Relaxed structures from a DFT study of C on Ga's site at the As core of the perfect 60° dislocation in GaAs (F-43m)

They can include metastable forms and reference structures, such as a clean host or a free molecule. Learned potentials proposed many of the starting structures, and made any amorphous part.

The defect in the dipole's cell (As288CGa287, charge -1), relaxed in r2SCAN:
576
Lattice="18.9511 -19.7375 -0.8986 22.6495 19.7375 0.508 0 0 16.0337" pbc="T T T"
As 24.821 -0.431 -0.23
Ga 18.26 -2.889 -0.057
As 15.991 -3.754 -0.014
As 23.009 -3.71 -0.003
Ga 25.318 -2.871 0.005
As 20.871 -6.992 0.145
Ga 23.179 -6.174 0.13
As 20.647 -16.859 0.21
Ga 23.024 -16.025 0.214
As 23.19 -13.559 0.235
As 25.608 -10.278 0.227
Ga 20.927 -9.452 0.212
As 27.96 -6.924 0.201
Ga 16.245 -6.186 0.182
As 30.343 -3.437 0.181
Ga 16.122 -16.03 0.265
As 16.275 -13.574 0.318
Ga 25.554 -12.768 0.256
Ga 18.58 -12.739 0.26
As 18.623 -10.284 0.252
Ga 14.049 -9.433 0.345
Ga 27.955 -9.443 0.27
As 13.968 -6.992 0.31
Ga 30.302 -5.991 0.275
Ga 11.609 -2.984 0.416
As 11.13 -0.608 0.423
As 11.785 -10.287 0.51
Ga 32.883 -2.738 0.495
Ga 9.466 -6.357 0.631
As 7.159 -7.044 0.733
As 40.437 -0.433 0.663
As 33.517 -0.316 0.726
Ga 35.924 0.443 0.684
As 9.454 -3.975 0.777
As 36.465 2.869 0.836
Ga 5.168 -2.846 0.897
Ga 32.134 3.971 1.011
Ga 34.444 7.043 0.96
As 5.705 -0.431 1.089
Ga 1.206 0.443 1.051
Ga 8.12 0.353 1.108
As 32.13 6.363 1.063
As 8.821 2.755 1.159
As 29.897 3.118 1.164
Ga 29.815 10.285 1.17
Ga 11.361 3.454 1.29
As 11.317 6.002 1.261
Ga 13.654 6.923 1.337
Ga 27.561 7.082 1.254
As 13.66 9.443 1.28
As 27.522 9.502 1.266
Ga 25.339 13.595 1.346
Ga 25.448 3.741 1.416
As 18.409 6.152 1.414
As 25.313 6.189 1.359
Ga 20.715 6.983 1.409
As 20.674 9.445 1.381
Ga 16.005 10.271 1.354
Ga 22.978 10.284 1.356
As 23.035 12.741 1.384
As 16.068 12.759 1.357
Ga 18.428 13.558 1.401
As 25.505 16.046 1.43
As 16.257 2.838 1.476
As 23.211 2.859 1.509
Ga 18.56 3.687 1.499
As 18.63 16.022 1.46
Ga 21.004 16.867 1.471
As 14.447 -0.532 1.561
Ga 16.678 0.393 1.676
Ga 23.619 0.417 1.733
As 21.361 -0.441 1.75
As 28.275 -0.356 1.774
As 19.476 -3.716 1.975
Ga 14.922 -2.929 2.03
Ga 21.765 -2.886 1.956
Ga 30.278 0.894 2.041
Ga 19.684 -6.168 2.132
As 26.604 -3.658 2.051
Ga 28.952 -2.768 2.116
Ga 19.537 -16.024 2.223
Ga 22.04 -12.735 2.239
As 22.093 -10.27 2.219
Ga 24.425 -9.456 2.221
As 17.404 -7.007 2.189
As 24.389 -6.98 2.15
Ga 26.717 -6.139 2.18
As 17.202 -16.88 2.256
As 19.711 -13.566 2.256
Ga 15.173 -12.71 2.327
As 15.184 -10.269 2.338
As 29.121 -10.32 2.297
Ga 17.475 -9.454 2.253
As 31.48 -6.888 2.312
Ga 12.866 -6.257 2.376
As 12.742 -3.846 2.369
Ga 10.637 -9.518 2.537
Ga 33.858 -6.121 2.457
As 34.025 -3.638 2.506
As 10.613 -7.119 2.597
Ga 36.461 -2.862 2.573
As 36.985 -0.431 2.678
Ga 39.362 0.422 2.677
Ga 6.072 -6.204 2.764
Ga 8.448 -3.086 2.826
Ga 32.573 0.724 2.77
As 6.151 -3.773 2.875
Ga 35.461 3.787 2.861
As 35.539 6.212 2.941
As 33.169 3.084 2.982
As 9.043 -0.722 3.121
As 2.274 -0.412 3.054
Ga 4.648 0.442 3.094
As 5.205 2.867 3.116
Ga 30.993 7.117 3.093
Ga 7.652 3.625 3.157
Ga 28.762 3.909 3.184
As 7.76 6.114 3.171
As 28.714 6.318 3.241
Ga 10.141 6.891 3.245
As 30.964 9.519 3.151
As 12.672 2.706 3.329
Ga 12.491 10.32 3.265
Ga 26.394 10.31 3.287
As 26.425 12.745 3.336
As 26.598 2.913 3.426
Ga 14.991 3.637 3.439
As 14.881 6.122 3.365
As 21.883 6.159 3.419
Ga 17.209 6.966 3.405
Ga 24.162 7.007 3.368
As 17.183 9.443 3.367
As 24.114 9.457 3.354
Ga 19.512 10.264 3.386
As 19.577 12.73 3.402
Ga 21.906 13.567 3.4
Ga 13.152 0.238 3.452
As 19.767 2.857 3.528
Ga 22.041 3.702 3.499
As 22.103 16.025 3.467
Ga 24.436 16.893 3.453
As 17.898 -0.446 3.722
Ga 20.158 0.41 3.715
Ga 27.045 0.494 3.728
As 24.819 -0.432 3.779
As 16.096 -3.756 4.046
As 23 -3.71 3.993
Ga 18.331 -2.883 3.98
Ga 25.311 -2.872 4.005
As 20.867 -6.99 4.145
Ga 23.175 -6.172 4.133
As 20.646 -16.859 4.221
Ga 23.024 -16.026 4.224
As 23.189 -13.56 4.246
As 25.607 -10.279 4.239
Ga 20.923 -9.451 4.215
As 27.959 -6.926 4.212
Ga 16.265 -6.195 4.201
As 30.341 -3.438 4.19
Ga 16.12 -16.026 4.269
As 16.271 -13.569 4.318
Ga 25.555 -12.77 4.27
Ga 18.577 -12.738 4.263
As 18.619 -10.284 4.252
Ga 27.955 -9.445 4.284
Ga 30.301 -5.991 4.286
Ga 14.068 -9.476 4.373
As 14.009 -7.056 4.36
Ga 11.646 -3.019 4.412
As 11.14 -0.647 4.406
As 11.785 -10.287 4.515
Ga 32.881 -2.737 4.504
Ga 9.477 -6.37 4.634
As 7.164 -7.048 4.739
As 40.437 -0.433 4.676
As 33.515 -0.315 4.734
Ga 35.922 0.444 4.692
As 9.476 -3.989 4.767
As 36.463 2.87 4.845
Ga 5.172 -2.854 4.91
Ga 32.134 3.967 5.02
Ga 34.442 7.044 4.968
As 5.714 -0.439 5.097
Ga 8.138 0.331 5.109
Ga 1.206 0.443 5.067
As 32.129 6.358 5.073
As 8.824 2.741 5.163
As 29.897 3.115 5.173
Ga 29.814 10.282 5.179
Ga 11.361 3.447 5.298
As 11.318 5.997 5.27
Ga 13.653 6.921 5.347
Ga 27.56 7.08 5.262
As 13.66 9.442 5.29
As 27.521 9.5 5.276
Ga 25.447 3.741 5.426
As 18.406 6.15 5.423
As 25.313 6.188 5.368
Ga 20.712 6.981 5.419
As 20.671 9.443 5.391
Ga 16.005 10.27 5.363
Ga 22.975 10.282 5.367
As 23.031 12.739 5.396
As 16.069 12.758 5.366
Ga 18.43 13.557 5.411
Ga 25.333 13.592 5.359
As 25.507 16.043 5.443
As 16.253 2.832 5.483
As 23.21 2.86 5.519
Ga 18.554 3.684 5.509
As 18.633 16.021 5.472
Ga 21.008 16.867 5.486
As 14.446 -0.546 5.565
Ga 16.674 0.383 5.681
Ga 23.616 0.419 5.742
As 21.36 -0.442 5.758
As 28.274 -0.357 5.783
As 19.521 -3.718 6.004
Ga 14.936 -2.942 6.041
Ga 21.795 -2.884 5.975
Ga 19.7 -6.172 6.144
As 26.598 -3.658 6.057
Ga 28.948 -2.769 6.123
Ga 30.277 0.891 6.05
Ga 19.534 -16.018 6.23
Ga 22.036 -12.731 6.246
As 22.088 -10.266 6.226
Ga 24.42 -9.453 6.228
As 17.427 -7.022 6.2
As 24.384 -6.978 6.158
Ga 26.713 -6.137 6.188
As 17.198 -16.874 6.263
As 19.706 -13.56 6.264
Ga 15.179 -12.728 6.342
As 29.121 -10.331 6.308
Ga 17.484 -9.464 6.263
As 31.478 -6.893 6.321
As 15.199 -10.295 6.362
Ga 12.88 -6.262 6.389
As 12.756 -3.854 6.385
Ga 10.643 -9.518 6.545
Ga 33.856 -6.124 6.466
As 34.022 -3.64 6.514
As 10.622 -7.121 6.606
Ga 36.457 -2.863 6.58
As 36.981 -0.431 6.686
Ga 39.357 0.427 6.685
Ga 6.08 -6.205 6.769
Ga 8.48 -3.099 6.82
Ga 32.572 0.724 6.78
As 6.176 -3.775 6.881
Ga 35.459 3.788 6.87
As 35.538 6.212 6.95
As 33.168 3.084 6.993
As 9.079 -0.74 7.124
As 2.284 -0.413 7.066
Ga 4.665 0.433 7.104
As 5.205 2.861 7.125
Ga 30.995 7.117 7.102
Ga 7.653 3.606 7.164
Ga 28.764 3.909 7.193
As 7.762 6.1 7.181
As 28.715 6.317 7.249
As 30.968 9.519 7.157
As 12.667 2.691 7.338
Ga 10.144 6.872 7.26
Ga 12.489 10.313 7.276
Ga 26.395 10.31 7.296
As 26.431 12.745 7.345
As 26.599 2.914 7.435
Ga 14.984 3.626 7.447
As 14.878 6.113 7.374
As 21.881 6.158 7.428
Ga 17.204 6.961 7.414
Ga 24.161 7.006 7.377
As 17.182 9.439 7.377
As 24.114 9.457 7.363
Ga 19.511 10.262 7.396
As 19.578 12.728 7.413
Ga 21.907 13.567 7.412
Ga 13.158 0.225 7.464
As 19.761 2.854 7.538
Ga 22.036 3.701 7.509
As 22.114 16.025 7.482
Ga 24.454 16.891 7.472
As 17.893 -0.451 7.731
Ga 20.152 0.407 7.723
Ga 27.045 0.494 7.736
As 24.82 -0.432 7.787
As 16.119 -3.773 8.044
As 23.011 -3.709 8.014
Ga 18.341 -2.885 7.989
Ga 25.318 -2.871 8.02
Ga 23.177 -6.172 8.147
As 20.644 -16.856 8.227
Ga 23.022 -16.022 8.228
As 25.605 -10.278 8.244
Ga 20.924 -9.45 8.228
As 20.87 -6.99 8.163
As 27.956 -6.925 8.218
Ga 16.275 -6.205 8.199
As 30.339 -3.438 8.197
Ga 16.121 -16.028 8.283
As 16.273 -13.574 8.337
As 23.186 -13.557 8.251
Ga 25.552 -12.769 8.273
Ga 18.577 -12.737 8.276
As 18.62 -10.283 8.269
Ga 27.953 -9.444 8.288
Ga 30.299 -5.991 8.293
Ga 14.073 -9.477 8.383
As 14.023 -7.062 8.366
As 11.169 -0.688 8.421
As 11.789 -10.285 8.525
Ga 11.727 -3.065 8.48
Ga 32.879 -2.738 8.512
Ga 9.485 -6.372 8.645
As 7.171 -7.049 8.745
As 40.434 -0.431 8.68
As 33.515 -0.317 8.743
Ga 35.921 0.444 8.7
As 9.518 -3.994 8.762
Ga 5.22 -2.86 8.929
As 36.463 2.87 8.853
Ga 32.134 3.971 9.03
Ga 34.443 7.047 8.977
As 5.738 -0.443 9.112
Ga 8.179 0.293 9.118
Ga 1.202 0.446 9.07
As 32.13 6.363 9.083
As 8.82 2.716 9.178
As 29.897 3.119 9.183
Ga 29.819 10.282 9.184
Ga 11.349 3.39 9.319
As 11.317 5.962 9.285
Ga 27.562 7.081 9.27
As 13.657 9.428 9.3
As 27.526 9.501 9.283
Ga 25.449 3.742 9.433
As 18.401 6.142 9.432
As 25.315 6.189 9.376
Ga 13.644 6.902 9.357
Ga 20.708 6.978 9.429
As 20.672 9.44 9.4
Ga 15.999 10.262 9.372
Ga 22.977 10.282 9.377
As 23.038 12.74 9.406
As 16.065 12.752 9.375
Ga 18.425 13.554 9.419
Ga 25.344 13.594 9.369
As 16.241 2.812 9.492
As 23.212 2.86 9.526
Ga 18.543 3.676 9.52
As 18.628 16.019 9.478
As 25.541 16.043 9.459
Ga 21.001 16.867 9.489
As 14.443 -0.592 9.563
Ga 16.659 0.364 9.693
Ga 23.618 0.419 9.749
As 21.362 -0.442 9.764
As 28.275 -0.356 9.791
As 19.513 -3.716 10.024
Ga 14.871 -3.018 9.998
Ga 21.79 -2.884 9.991
As 26.602 -3.657 10.07
Ga 28.951 -2.767 10.133
Ga 30.277 0.894 10.059
Ga 19.535 -16.019 10.239
As 22.09 -10.267 10.236
Ga 24.422 -9.454 10.237
As 17.414 -7.011 10.222
As 24.387 -6.978 10.168
Ga 19.692 -6.171 10.159
Ga 26.715 -6.137 10.197
As 17.2 -16.878 10.274
As 19.707 -13.561 10.274
Ga 22.037 -12.732 10.255
As 29.119 -10.328 10.312
Ga 17.481 -9.455 10.279
As 31.477 -6.893 10.327
Ga 15.178 -12.721 10.357
As 15.195 -10.286 10.38
Ga 12.905 -6.16 10.354
Ga 33.855 -6.124 10.473
As 34.021 -3.641 10.522
Ga 10.65 -9.503 10.554
As 10.668 -7.105 10.6
As 12.699 -3.787 10.551
Ga 36.456 -2.863 10.588
As 36.982 -0.431 10.694
Ga 39.358 0.424 10.693
Ga 6.092 -6.206 10.775
Ga 8.549 -3.11 10.823
Ga 32.572 0.724 10.788
As 6.233 -3.781 10.911
Ga 35.46 3.788 10.878
As 33.17 3.083 11
As 35.539 6.212 10.958
As 2.278 -0.412 11.067
Ga 4.654 0.441 11.098
As 5.201 2.867 11.129
Ga 30.998 7.127 11.113
As 9.129 -0.775 11.174
Ga 7.65 3.613 11.167
Ga 28.764 3.915 11.203
As 7.759 6.105 11.183
As 30.976 9.532 11.166
As 28.719 6.325 11.258
Ga 10.141 6.878 11.255
Ga 12.488 10.314 11.28
Ga 26.403 10.313 11.305
As 12.611 2.542 11.37
As 26.601 2.917 11.443
As 14.854 6.06 11.381
As 21.886 6.16 11.436
Ga 17.185 6.933 11.421
Ga 24.165 7.01 11.385
As 17.171 9.419 11.383
As 24.121 9.46 11.372
Ga 19.502 10.251 11.403
As 19.572 12.721 11.419
As 26.442 12.749 11.356
Ga 21.902 13.563 11.416
Ga 13.147 0.026 11.519
As 19.767 2.855 11.543
Ga 14.939 3.55 11.457
Ga 22.041 3.703 11.515
As 22.105 16.023 11.481
Ga 24.441 16.892 11.463
As 17.9 -0.451 11.736
Ga 20.159 0.407 11.728
Ga 27.046 0.497 11.745
As 24.821 -0.43 11.795
As 16.084 -3.759 12.041
As 23.009 -3.708 12.027
Ga 18.32 -2.887 12.007
Ga 25.317 -2.87 12.031
As 20.645 -16.857 12.235
Ga 23.022 -16.023 12.236
Ga 20.926 -9.451 12.238
As 20.871 -6.991 12.171
As 27.958 -6.925 12.227
Ga 16.258 -6.19 12.229
Ga 23.178 -6.172 12.156
As 30.341 -3.438 12.206
Ga 16.122 -16.029 12.292
As 16.274 -13.574 12.347
As 23.188 -13.558 12.26
Ga 25.553 -12.769 12.28
Ga 18.578 -12.737 12.286
As 18.622 -10.283 12.279
As 25.606 -10.278 12.252
Ga 27.954 -9.444 12.295
Ga 30.301 -5.991 12.3
Ga 14.064 -9.456 12.397
As 13.993 -7.033 12.359
As 11.788 -10.286 12.532
Ga 32.88 -2.738 12.52
Ga 9.574 -6.325 12.64
As 11.18 -1.039 12.594
As 40.435 -0.433 12.688
Ga 35.922 0.444 12.709
As 7.23 -6.978 12.753
As 9.611 -3.889 12.848
As 33.515 -0.316 12.751
C 11.328 -2.982 12.885
Ga 5.186 -2.847 12.907
As 36.464 2.87 12.861
Ga 32.135 3.969 13.037
Ga 34.444 7.044 12.985
As 5.722 -0.431 13.102
Ga 8.147 0.317 13.112
Ga 1.204 0.445 13.076
As 32.131 6.361 13.09
As 8.813 2.733 13.18
As 29.898 3.117 13.19
Ga 29.851 10.332 13.193
Ga 11.348 3.428 13.31
As 11.313 5.983 13.282
Ga 27.575 7.104 13.278
As 13.657 9.431 13.303
As 27.552 9.531 13.292
Ga 25.453 3.751 13.441
As 18.405 6.148 13.439
As 25.326 6.202 13.384
Ga 13.649 6.906 13.357
Ga 20.711 6.981 13.434
As 20.672 9.443 13.407
Ga 16.001 10.263 13.377
Ga 22.977 10.283 13.382
As 23.034 12.741 13.41
As 16.066 12.753 13.381
Ga 18.425 13.555 13.425
Ga 25.338 13.595 13.371
As 25.518 16.047 13.449
As 16.254 2.828 13.501
As 23.216 2.866 13.534
Ga 18.557 3.685 13.521
As 18.628 16.019 13.484
Ga 21.002 16.866 13.495
As 14.478 -0.513 13.61
Ga 16.713 0.395 13.705
As 21.363 -0.439 13.774
As 28.275 -0.356 13.8
Ga 23.62 0.423 13.757
As 19.506 -3.718 14.029
Ga 14.828 -2.915 13.959
Ga 21.785 -2.881 14.001
As 26.603 -3.657 14.078
Ga 28.952 -2.768 14.142
Ga 30.278 0.893 14.068
Ga 19.536 -16.021 14.248
As 22.092 -10.268 14.245
Ga 24.423 -9.455 14.245
As 17.416 -7.013 14.228
As 24.388 -6.979 14.177
Ga 19.694 -6.171 14.166
Ga 26.716 -6.137 14.206
As 17.201 -16.879 14.282
As 19.709 -13.563 14.282
Ga 22.039 -12.733 14.264
As 29.121 -10.326 14.319
Ga 17.482 -9.457 14.287
As 31.479 -6.892 14.335
Ga 12.806 -6.193 14.334
As 12.536 -3.711 14.256
Ga 15.177 -12.719 14.364
As 15.194 -10.281 14.383
Ga 33.857 -6.124 14.48
As 34.023 -3.64 14.53
Ga 10.642 -9.533 14.561
As 10.606 -7.134 14.638
Ga 36.458 -2.863 14.596
As 36.983 -0.432 14.702
Ga 39.359 0.423 14.701
Ga 6.088 -6.196 14.782
Ga 32.573 0.724 14.797
As 6.153 -3.765 14.895
Ga 8.442 -3.057 14.87
Ga 35.46 3.787 14.886
As 33.17 3.084 15.008
As 35.539 6.212 14.967
As 2.28 -0.412 15.073
Ga 4.657 0.441 15.109
As 5.203 2.867 15.138
Ga 30.993 7.12 15.117
As 9.041 -0.696 15.164
Ga 7.648 3.618 15.178
Ga 28.763 3.912 15.209
As 7.759 6.109 15.191
As 30.966 9.524 15.176
As 28.715 6.321 15.266
Ga 10.14 6.881 15.265
Ga 12.49 10.315 15.287
Ga 26.401 10.316 15.309
As 12.672 2.711 15.356
As 14.88 6.12 15.389
As 21.885 6.16 15.442
Ga 17.208 6.965 15.43
Ga 24.164 7.01 15.391
As 17.182 9.441 15.391
As 24.119 9.461 15.377
Ga 19.511 10.264 15.411
As 19.576 12.729 15.427
As 26.438 12.751 15.356
Ga 21.905 13.567 15.424
Ga 13.154 0.248 15.492
As 26.599 2.915 15.451
Ga 14.994 3.636 15.464
Ga 22.04 3.702 15.523
As 22.106 16.025 15.488
Ga 24.442 16.894 15.47
As 19.765 2.854 15.551
Ga 20.163 0.406 15.742
As 17.9 -0.444 15.753
Ga 27.046 0.495 15.752
